DFT results

PtS2Se4Ti2 (P3m1, No. 156) (in the unit cell of Sn2PtS2Se4) was studied in rVV10 (remark: without LO-TO splitting), where its top zone-centre optical mode equals 284 1/cm.